At the r²SCAN level, monoclinic NiAuIn2 (C2/m) shows a density of states within about 0.4 eV of the Fermi level of 0.395 states/eV per atom.
At the PW91 level, trigonal Sn5Ge7 (P3) (applied [0001]–[11-20] shear of +1.2%) shows a density of states within about 0.4 eV of the Fermi level of 0.104 states/eV per atom.
According to DFT-LDA, orthorhombic W3Hf5Si6Ge2 (Pmm2) (fixed W3Ti5Si6Ge2 cell) has a density of states within about 0.4 eV of the Fermi level of 0.394 states/eV per atom.
According to DFT-LDA, BaHfNi4Al6 (P6/mmm) (-1.2% biaxial strain in the (0001) plane) has a density of states within about 0.4 eV of the Fermi level of 0.563 states/eV per atom.